Crystal, Case, Theory, Remark, Shortest Al-Ge bond length between adsorbate and surface [angstrom], Shortest O-Si bond length between adsorbate and surface [angstrom], Largest change in Al-O bond length on adsorption [angstrom], Largest change in C-O bond length on adsorption [angstrom], Largest change in Al-C bond length on adsorption [angstrom]
"AlMe2(OiPr) adsorbed on bare Si0.5Ge0.5(100), with buckled dimers (p(2×2))", "adsorbed as the whole molecule, 0.82 per square nanometre", r²SCAN+rVV10, "one random arrangement of the alloy; at best metastable, as a reacted form is lower in r2SCAN+rVV10", 2.53, 1.75, 0.221, 0.065, 0.015